First-principles data

formula  case  method  remark  core-level Co 2p3/2 binding-energy shift (relative to the substrate's own line) [eV]
bare (0001)-oriented cobalt surface  surface Co atom (bonded to 9 Co, and to B and Cl of the adsorbate; 0.1 Å above the adsorbate-free surface's top heavy atom; one of 3 alike) beside intact adsorbed BCl3, coverage 1.19 per nm²  PBEsol ΔSCF on r2SCAN+rVV10 geometries  its lab check passed, but had no case like this; at best metastable, as a reacted form is lower; about the mean of a spin-split line  -0.11